First-principles data

| Compound | Case | Method | Remark | Result |
|---|---|---|---|---|
| amorphous In-Ga-Zn oxide (In:Ga:Zn = 3:2:1) | O atom (bonded to 2 In and 1 Ga; 3.03 Å from the defect) at an O vacancy (charge +2; the missing O was bonded to 4 In; nearest metals In at 2.4 Å, In at 2.4 Å, In at 2.6 Å, In at 2.7 Å and Ga at 3.3 Å) | HSE06 on r2SCAN geometries | such values missed their lab check; a learned potential made the glass; includes a lasting rearrangement of the glass | quadrupole coupling C_Q of ¹⁷O 5.36 MHz |
| fivefold site of ScF3(100) | reaction Sc(tfac)* + 2 F* → Sc vacancy + ScF2(tfac)(g) (tfac = trifluoroacetylacetonate) at a top Sc atom (originally bonded to 5 F), 1.62 nm² cell | r2SCAN+rVV10 | not checked against measurements; includes a rearrangement of the surface; the vacancy's form may be peculiar to r2SCAN+rVV10 | desorption energy of the etch product 5.69 eV |
| bare α-Al2O3(0001) | band of the antisymmetric Al-O stretch of O bonded to three Al and Mo (2 modes per cell) at the reacting site after the step MoCl5 → MoCl4* + Cl*, 1.4 nm² cell | r2SCAN+rVV10 | such values missed their lab check in r2SCAN+rVV10; the product may have lower forms; less sure, as it couples to atoms that were held | harmonic wavenumber (intensity-weighted mean) 715 cm-1 |
| reaction SiH3N(CH3)2* → N(CH3)2* + SiH3* on Ru/Si-terminated CsCl-type RuSi(110) precovered with 2.1 tmm per nm² | 0.97 nm² cell, tmm: trimethylenemethane | harmonic transition-state theory on r2SCAN+rVV10//rev-vdW-DF2 | the same calculation in rev-vdW-DF2 missed its lab check on clean surfaces' barriers; the layer rearranges into a higher form than its reference, and a lower one may exist; only an estimate, as no saddle converged; may be too fast, as any rise to the separated fragments isn't counted | log10 of the reaction probability per collision from the gas (300 °C, if the layer doesn't block it) -3.5 |